| Crystal | Space group | System | Theory | Remark | Result |
|---|---|---|---|---|---|
| polar orthorhombic HfO₂ with Sn substituting for 6.25% of the cations | - | uniform switching through the tetragonal structure, (001) film, ε_biax = 0%, one quasirandom Hf₃₀Sn₂O₆₄ cell | PBEsol | not checked against measurements | polarization reversal barrier 78.3 meV per formula unit; energy of the polarization-reversed state with respect to the starting state, for a fixed dopant arrangement 0.6 meV per formula unit; half the switched polarization along c 52.8 μC/cm2 |
| β-Si3N4(0001) with 6.0 NH2 and 6.0 NH per nm² | - | band of the symmetric C-H stretch of CH2 bonded to C and Ru (2 modes per cell) at the reacting site after the step Ru(dmbd)(CO)3 → Ru(dmbd)(CO)2* + CO (dmbd = 2,3-dimethylbutadiene), 1.5 nm² cell | rev-vdW-DF2 | such values missed their lab check in r2SCAN+rVV10; the product may have lower forms | intensity-weighted centroid of the harmonic frequencies 3002 1/cm |
| reaction Hf(CH3)Cp2* → Hf(CH3)(Cp)* + (Cp)* on Si-terminated HfSi(210) (axes b < c < a) | - | - | rev-vdW-DF2 | this method puts whole depositions too far uphill | ΔrE for separately adsorbed species -0.55 eV |
| single germanium adatom on a bare TiC(100) surface | - | - | transition-state theory on rev-vdW-DF2 with r2SCAN+rVV10's prefactor | the same calculation in r2SCAN+rVV10 missed its lab check on barriers; only a scale, as the barrier is under 3 kT | hopping rate per path in the easiest direction at 400 °C 1.2e+11 s⁻¹ |
| AlN | - | zinc on the aluminum site complexed with titanium on the aluminum site, charge +1, spin 1/2, about Cs symmetry, nucleus: N with 3 Al at 1.85 to 1.88 Å and 1 Zn at 1.95 Å, 3.29 Å from the atom with the most spin, mean of 2 alike | HSE06 | - | smallest-magnitude principal value of the ¹⁴N hyperfine tensor -0.79 MHz; ¹⁴N HFC principal value Aii (second largest in magnitude) -0.85 MHz; largest-magnitude principal value of the ¹⁴N hyperfine tensor 10.0 MHz; core contribution to A_iso(¹⁴N) -3.52 MHz |
| the aqueous oxidation of the Ge-Ge bond of GeH(OH)2-GeH3 (a cluster model of germanium) by ClO⁻ | - | 3 further explicit waters, etchant at 1 mol/L, multistep oxidation | ωB97M-V/SMD//B3LYP-D4 | this method missed its lab check; the change with temperature is unreliable; only the oxidant's O transfer was searched, and its Cl transfer may be much faster; ωB97M-V's barriers for Ge and SiGe are far above those from measured etch rates | free energy of activation ΔG_act (80 °C, max. rise from reactants or any prior minimum) 99.2 kJ/mol; log10 of the Eyring rate constant per bond (s⁻¹) at 80 °C and 1 M etchant -1.8 |
| In-Ga-Zn oxide (amorphous, 4:1:1 metal atomic ratio) | - | In atom (bonded to 7 O; 3.80 Å from the defect) at interstitial H (charge -1; as H on metal; nearest metals Zn at 1.8 Å, In at 1.8 Å, Zn at 3.2 Å, Ga at 3.4 Å and Ga at 3.7 Å) | HSE06 on r2SCAN geometries | such values missed their lab check, which had only other elements; a learned potential made the glass; usually not the lowest form at this charge; includes a lasting rearrangement of the glass | quadrupole coupling constant C_Q of ¹¹⁵In -254 MHz |
| SiH₂I₂* → SiH₂I* + I* on Cl-precovered, Si-terminated tetragonal MoSi₂(112) (8.1 Cl/nm²) | - | surface cell area 1.24 nm² | rev-vdW-DF2 | this method missed its lab check on clean surfaces' barriers; the layer has a lower arrangement that the search missed; the surface itself rearranges; the layer rearranges into a higher form than its reference, and a lower one may exist; may include a further rebuilding of the surface; the barrier may be too low, as DFT didn't follow the whole path | transition-state energy referenced to the vapor-phase reactant 1.75 eV |
| a shorted capacitor of wurtzite Al0.67Sc0.33N (0001) between Ti-ended TiN(111) electrodes | - | 8 cation planes thick, ordered alloy with zigzag chains of the rarer cation, rock-salt TiN strained to fit the film, abrupt single-domain model, with W in place of the metal of the electrode's first plane at its top interface, polarized away from the top interface | PBEsol with a finer k-mesh on r2SCAN+rVV10 geometries | the same calculation in HSE06 missed its lab check; the electrode is strained by up to 5.6%; an electrode reconstructed | Φn (P pointing away from the interface) 0.55 eV; electron SBH at the interface on the head side of the polarization vector 1.43 eV; φBp at the interface where P points from the electrode into the film 2.35 eV; hole barrier height for polarization directed toward the interface 1.47 eV |
| hafnium substituting for zinc near the interface of amorphous HfO₂ on amorphous InGaZn₄O₇ | - | 4.1 Å from interface 1 in a-InGaZn₄O₇, coordinated by 4 O | r2SCAN | one site in one model; shallow levels aren't counted | q for E_VBM ≤ EF ≤ E_CBM in a-InGaZn₄O₇ 2 e |
| V_O + 2 H near the a-HfO₂/a-SiO₂ interface | - | at a depth of 1.2 Å in amorphous HfO₂ from interface 1 | HISS | one site in one model; a nearby site is lower; a lower state of another sort isn't counted; a lower structure may be missing; the passivant doesn't stay bonded at the defect; not checked against measurements | total detachment energy of 2 H to free atoms, Fermi level at the valence band edge of amorphous HfO₂ 11.64 eV; total energy gain from adding 2 free H atoms, with the Fermi level in the middle of the gap of amorphous HfO₂ 5.29 eV |
| SiH₃N(CH₃)₂* dissociating into SiH₂N(CH₃)₂* and H* on Ru/Si-terminated RuSi (CsCl type) (110) precovered with 3.1 PF₃ per square nanometre | - | surface cell area 0.97 nm² | harmonic transition-state theory on RPBE//rev-vdW-DF2 | may be too fast, as any rise to the separated fragments isn't counted | base-10 logarithm of the forward reaction rate constant in s⁻¹ at 200 °C 12.1; base-10 logarithm of the forward reaction rate constant in s⁻¹ at 300 °C 12.4; base-10 logarithm of the forward reaction rate constant in s⁻¹ at 400 °C 12.6; base-10 logarithm of the reaction probability per incident gas molecule at 300 °C, if not blocked by the layer -4.8 |
| antipolar orthorhombic (Pbca) HfO2 with Ba on 6.25% of the cation sites and compensating vacancies on 3.12% of the O sites | - | clamped to the polar phase's (111) plane at +2% biaxial strain, in its own lowest orientation, one quasi-random Hf30Ba2O62 cell | HSE06 on r2SCAN+rVV10 geometries | not checked against measurements | calculated energy gap (counting any defect levels) 5.68 eV |
| NO* on Al-terminated Ni₂Al₃(101̄1) | - | - | rev-vdW-DF2 | this method missed its lab check on binding energies | ΔG_ads (harmonic approximation, 200 °C, 10 Pa) -2.89 eV; ΔG_ads (harmonic approximation, 300 °C, 10 Pa) -2.63 eV; ΔG_ads (harmonic approximation, 400 °C, 10 Pa) -2.37 eV |
| otherwise H-terminated diamond (110) surface | - | reaction PH3(g) → PH2* + H* (dissociative adsorption) at two bonded surface atoms (bare C and bare C), 1.07 nm² surface cell | RPBE//r2SCAN+rVV10 | r2SCAN+rVV10 missed its lab check on barriers | energy barrier measured from the adsorbed state 0.41 eV; energy of the transition state above the separated reactants 0.50 eV; reverse activation barrier Ea(rev) 1.97 eV; overall kinetic barrier (largest cumulative energy climb between any state and a later one) 0.50 eV |
| fluorinated monoclinic HfO2(-111), with 18.3 F per nm² | - | band of the Hf-F stretch of F bonded to three Hf (mixed with the skeletal bend at Hf bonded to four F and three O; skeletal bend at Hf bonded to five F and three O; 3 modes per cell), 1.3 nm² cell | PBEsol | not checked against measurements; less sure, as it couples to atoms that were held; rough, from few k-points | per-cell infrared absorption intensity summed over x and y in the surface plane 310 km/mol |
| Ru₂Al₃ | I4/mmm | palladium diffusion by exchange with a vacancy, substitutional on the Ru site, paired with V_Ru | r2SCAN | not checked against measurements; an upper bound; activation energies built on it missed their lab check | migration energy in the (001) plane 3.37 eV; Em (3D), upper bound 6.82 eV; highest transition-state energy among the impurity hops, referenced to the ground-state impurity–vacancy complex 2.60 eV |
| GaN(101̄0) (clean surface) | - | C atom (bonded to O and 2 C, and to N of the surface) of intact adsorbed hexafluoroacetylacetone (enol), surface concentration Γ = 1.01 nm⁻² | HSE06 ΔSCF on r2SCAN+rVV10 geometries | its lab check passed, but had no case like this; at best metastable, as a reacted form is lower | C 1s BE (vs. E_vac of the adsorbate-free surface, one-point calibration to experiment) 292.96 eV |
| amorphous oxide of In and Ga in the atomic ratio 1:2 | - | O atom (bonded to 3 Ga at 1.84 to 1.98 Å), defect-free, melt-quenched sample 4 | LAK on r2SCAN geometries | such values missed their lab check; a learned potential made the glass | ¹⁷O quadrupolar coupling constant C_Q 5.32 MHz |
| bixbyite Dy₂O₃ | - | interstitial potassium atom | r2SCAN | a lower state may be missing | number of unpaired electrons (q = +1) 0.0; number of unpaired electrons (q = 0) 1 |
| otherwise hydrogen-terminated Ge(001) 2x1 surface | - | reaction Ge2H6(g) → GeH3* + GeH3* (dissociative adsorption; GeH3 goes to the Ge atom and GeH3 to the P atom) at the two atoms of one dimer (bare Ge and bare P), 2.56 nm² surface cell | r2SCAN+rVV10 | - | change in activation energy on including ZPE, with the adsorbed state as the initial state -0.06 eV; ZPE correction to the transition state energy, referenced to the separated reactants -0.05 eV; ZPE contribution to the adsorption energy of the precursor state before reaction 0.01 eV; change in the product's energy relative to the separated reactants on including ZPE 0.02 eV |
| amorphous Ga-Zn oxide (Ga:Zn = 5:1) | - | Ga atom (bonded to 4 O at 1.82 to 1.89 Å) (the higher in coupling of 2 such), defect-free, quenched sample 7 | LAK on r2SCAN geometries | such values missed their lab check; a learned potential made the glass | C_Q(⁷¹Ga) 18.9 MHz |
| reaction Rh(Me-amd)(CO)* → Rh(Me-amd)* + CO* on Si-terminated MnP-type RhSi(011) (axes b < a < c) precovered with 15.2 Si per nm² | - | 1.58 nm² cell, Me-amd: N,N'-dimethylacetamidinate | harmonic transition-state theory on optB88-vdW//rev-vdW-DF2 | the same calculation in rev-vdW-DF2 missed its lab check on clean surfaces' barriers; the surface itself rearranges; an adsorbed state may be short-lived; the barrier may be far too high, as the path may not begin at the reactant's lowest pose | base-10 logarithm of the forward reaction rate constant in s⁻¹ at 200 °C 4.2; base-10 logarithm of the forward reaction rate constant in s⁻¹ at 300 °C 5.8; base-10 logarithm of the forward reaction rate constant in s⁻¹ at 400 °C 6.9 |
| reaction Mo(C₆H₆)₂* → Mo(cyclo[CCHCHCHCHCH])(C₆H₆)* + H* on the (110) surface of Mo precovered with 9.1 CO per square nanometre | - | surface cell area 1.75 nm² | harmonic transition-state theory on r2SCAN+rVV10//rev-vdW-DF2 | the same calculation in rev-vdW-DF2 missed its lab check on clean surfaces' barriers; the program warned about an electronic state; the barrier may be too low, as DFT didn't follow the whole path; DFT didn't follow the whole path; may be too fast, as any rise to the separated fragments isn't counted | base-10 logarithm of the forward reaction rate constant in s⁻¹ at 200 °C 4.2; base-10 logarithm of the forward reaction rate constant in s⁻¹ at 300 °C 5.7; base-10 logarithm of the forward reaction rate constant in s⁻¹ at 400 °C 6.8 |